DFT results

rhombohedral Pb3CdSe2Te2 [R-3m, no. 166], +1.5% equibiaxial strain in (11-20) by PBEsol => calculated minimum direct band gap 0.731 eV